First-principles data

## alpha-aluminium oxide, vacant aluminum site (VAl), charge +2, spin 3/2, about C1 symmetry, nucleus: Al with 6 O at 1.82 to 1.99 Å, 1.94 Å from the atom with the most spin
PBEsol on HSE06 geometries results
remark: a lower, rearranged state exists; the state is in doubt; the isotropic part lacks core polarization
isotropic ²⁷Al hyperfine coupling a: -6.37 MHz
axial ²⁷Al hyperfine coupling b (A∥ = a + 2b): 0.29 MHz

## wurtzite aluminium nitride (P6_3mc, no. 186), silicon substituting for nitrogen (SiN), charge +2, spin 3/2, about C3v symmetry, nucleus: Al with 3 N at 1.84 Å and 1 Si at 2.39 Å, 2.39 Å from the atom with the most spin, mean of 3 alike
DD-PBE0 on HSE06 geometries results
remark: the isotropic part lacks core polarization
isotropic ²⁷Al hyperfine coupling a: 14.9 MHz
axial ²⁷Al hyperfine coupling b (A∥ = a + 2b): 6.77 MHz